First-principles data

When ordered Ba0.5Sr0.5Nb2O6 [P2/m] is calculated with r²SCAN (remark: doubtful: the cell and its end members may not have kept one structure), the enthalpy of mixing ΔH_mix from the Pbam end members BaNb2O6 and SrNb2O6 is 3.792 meV/atom.